DFT results

ScInCdAl in Pmmm, #47 was studied in revTPSS, where its density of states within about 0.2 eV of the Fermi level equals 0.345 states/eV per atom.

Within HISS, SrRu₂GeAs in I4mm, #107 (+3% biaxial strain in the (001) plane) is found to have a density of states within about 0.2 eV of the Fermi level of 0.337 states/eV per atom, an energy relative to the unstrained cell of 28.65 meV/atom and a mean in-plane stress, positive in tension of 7.831 GPa.

Within DFT-r2SCAN, Pd2Cu2InSn in I4mm (+1.6% biaxial strain in the (110) plane) is found to have a density of states within about 0.2 eV of the Fermi level of 0.367 states/eV per atom, an energy relative to the unstrained cell of 5.125 meV/atom and a mean in-plane stress, positive in tension of 2.974 GPa.

Within MS-PBEl, BaFe₂PAs in I4mm, #107 (+1.5% uniaxial strain along [100], other dimensions held) is found to have a density of states within about 0.2 eV of the Fermi level of 0.580 states/eV per atom, an energy relative to the unstrained cell of 2.161 meV/atom and a uniaxial stress, positive in tension of 2.539 GPa.

RhSn₂ in I4/mcm, #140 was studied in DFT-HSE06, where its density of states within about 0.2 eV of the Fermi level equals 0.323 states/eV per atom.

Ta5Ru in Cmmm was studied in r2SCAN+SOC, where its density of states within about 0.2 eV of the Fermi level equals 0.785 states/eV per atom.

WCuAl2 in I4/mmm was studied in DFT-PBEsol, where its density of states within about 0.2 eV of the Fermi level equals 0.974 states/eV per atom, its mean Fermi velocity equals 2.269 10⁵ m/s, its shear modulus (Hill average) equals 65.73 GPa, its Young's modulus (Hill average) equals 174.5 GPa, its elastic constant C11 equals 226.6 GPa and its elastic constant C12 equals 169.9 GPa.

Within r2SCAN+D3(BJ), V3MoO6 in R3 (remark: doubtful) is found to have a density of states within about 0.2 eV of the Fermi level of 0.487 states/eV per atom, a spin polarisation near the Fermi level of 97.28 % and a largest spin moment on one atom of 1.552 μB.

LaAu₂Zn₂ in I4/mmm, #139 (+1.5% uniaxial strain along [001], other dimensions held) was studied in vdW-DF-cx, where its density of states within about 0.2 eV of the Fermi level equals 0.562 states/eV per atom.

Within TM, Nb₂Ta₄Mo₃ in P3̄m1, #164 is found to have a density of states within about 0.2 eV of the Fermi level of 0.917 states/eV per atom.

calcium dioxide (CaO₂) in I4₁/amd, #141 was studied in r2SCAN+rVV10 (remark: doubtful), where its density of states within about 0.2 eV of the Fermi level equals 0.056 states/eV per atom.

Within HISS, VCr₃B₂ in Fmm2, #42 (+1.6% uniaxial strain along [001]) is found to have a density of states within about 0.2 eV of the Fermi level of 0.342 states/eV per atom, an energy relative to the unstrained cell of 4.520 meV/atom and a uniaxial stress, positive in tension of 9.472 GPa.